First-principles data

| crystal | space group | case | functional | remark | ΔE$_{f}$ [eV/atom] |
|---|---|---|---|---|---|
| ordered In$_{0.8}$Al$_{0.1}$Ga$_{0.1}$Sb | Cm | - | PBEsol | doubtful: it includes the strain energy of another functional's geometry | -0.1 |
| triniobium octachloride (Nb$_{3}$Cl$_{8}$) | P$\bar{3}$m1 | 2D sheet, 1L | SevenNet-l3i5 (machine-learned potential) | doubtful: it includes the strain energy of another functional's geometry | -1.3 |
| SnGeSiN$_{4}$ | Pm | - | vdW-DF-cx | doubtful: it includes the strain energy of another functional's geometry | -0.3 |
| Ga$_{2}$GeSiO$_{7}$ | Cm | - | PBE | doubtful: it includes the strain energy of another functional's geometry | -1.9 |